First-principles data

| formula | symmetry | case | theory | result |
|---|---|---|---|---|
| Ag₂CdS₃SiTe | Cm | substitutional Co on the Si site (Co(Si)) | the study of a defect (r2SCAN, along one configuration coordinate) | defect emission linewidth (FWHM) at T = 300 K 0.19 eV |
| Mg₃V₂O₈ (magnesium orthovanadate) | Cmce | substitutional Ru on the vanadium site (Ru(V)) | the study of a defect (r2SCAN, along one configuration coordinate) | defect emission linewidth (FWHM) at T = 300 K 0.66 eV; defect electron-phonon coupling strength (Huang-Rhys S) 10.9 |
| As₄In₂MgSn | I4̄2m | substitutional Pb on the Mg site (Pb(Mg)) | the study of a defect (r2SCAN+rVV10, along one configuration coordinate) | defect emission linewidth (FWHM) at T = 300 K 0.21 eV; defect electron-phonon coupling strength (Huang-Rhys S) 7.1 |
| ordered Mg₀.₇₅Hg₀.₂₅Te | P4̄3m | substitutional Na on the Hg site (Na(Hg)) | the study of a defect (r2SCAN+rVV10, along one configuration coordinate) | defect emission linewidth (FWHM) at T = 300 K 0.31 eV; defect electron-phonon coupling strength (Huang-Rhys S) 13.4 |
| defect chalcopyrite Al₂HgTe₄ | - | substitutional Zn on the Al site (Zn(Al)) | the study of a defect (r2SCAN+rVV10, along one configuration coordinate) | defect emission linewidth (FWHM) at T = 300 K 0.304 eV; defect electron-phonon coupling strength (Huang-Rhys S) 19.2 |
| Ba3TaAs3O | Pnma | Pb on As's site | the study of a defect (r2SCAN+rVV10, along one configuration coordinate) | defect emission linewidth (FWHM) at T = 300 K 0.25 eV; defect electron-phonon coupling strength (Huang-Rhys S) 8.1 |
| Zn₂SiO₄ (zinc silicate) | R3̄ | substitutional Ti on the Si site (Ti(Si)) | the study of a defect (r2SCAN, along one configuration coordinate) | defect emission linewidth (FWHM) at T = 300 K 0.65 eV; defect electron-phonon coupling strength (Huang-Rhys S) 15.3 |
| X2-yttrium orthosilicate | C2/c | substitutional Sb on the Si site (Sb(Si)) | the study of a defect (r2SCAN, along one configuration coordinate) | defect emission linewidth (FWHM) at T = 300 K 0.73 eV; defect electron-phonon coupling strength (Huang-Rhys S) 27.2 |